LuScAu2O6 in P2/m, (100) in-plane biaxial strain of +4.5%, no out-of-plane cell relaxation by HSE06 => theoretical smallest direct gap 1.674 eV, energy relative to the unstrained cell 63.91 meV/atom, mean in-plane stress, positive in tension 15.35 GPa
WMo3SSe7 in P3m1, P = 4.5 GPa by HSE06+D3(BJ) => theoretical band gap 0.75 eV
Ge3Si in P-4m2, +1.5% axial strain in the [001] direction by r²SCAN => lattice constant a 3.952 Å, lattice constant c 5.687 Å, density 4.600 g/cm³, mean distance to the nearest neighbour 2.425 Å, shortest distance from Si to its first shell of neighbours 2.415 Å, longest distance from Si to its first shell of neighbours 2.415 Å
CaMg5P4 in P-3m1 by r2SCAN+D3(BJ)-ATM => mean electron mass 0.46 m_e
WTaSi2 in P-6m2 by PBEsol => elastic constant C13 205.4 GPa, elastic constant C33 354.2 GPa, elastic constant C44 172.4 GPa, Drude plasma energy (mean over directions) 5.033 eV, Drude plasma energy (in the basal plane) 5.279 eV, Drude plasma energy (along c) 4.499 eV
LaHf2Zn in P4/mmm by AM05 => volume 21.7 Å³/atom
BaPtWO6 in P312 by r2SCAN+rVV10 => volume 15.2 Å³/atom
TaMoB2 in Amm2 by PBEsol => electron-phonon coupling constant λ 0.508, electrons' mean free path at 300 K 7.249 nm
YInOSe2 in P4/nmm by HSE06 => theoretical smallest direct gap 1.664 eV
MoAs2 in Pa-3 by MS0 (remark: doubtful: it includes the strain energy of another functional's geometry) => energy relative to the C2/m structure 601.5 meV/atom
ZnN2F2 in C2/m, at 0.5 GPa by r2SCAN+D3(BJ) (remark: without LO-TO splitting) => top optical phonon 2423 cm-1
Ta2CrIr in P4/mmm, -3.6% equibiaxial strain in (001) by PBEsol => lowest optical phonon at the zone centre (negative if imaginary) 104.7 cm⁻¹
α-O in C2/m, P = 1.5 GPa by rev-vdW-DF2 => volume 14.8 Å³/atom
Ga3BP4 in R3m, +2% axial strain in the [0001] direction by BEEF-vdW => volume 18.9 Å³/atom
Ba2SeH2 in I4/mmm, -1% equibiaxial strain in (100) by r2SCAN+D3(BJ) => theoretical smallest direct gap 2.485 eV
Ge2TeSe4S2 in C2, -1% uniaxial strain along [010] by r2SCAN+rVV10 => density of states within about 0.2 eV of the Fermi level 0.084 states/eV per atom, energy relative to the unstrained cell 0.683 meV/atom, uniaxial stress, positive in tension -0.888 GPa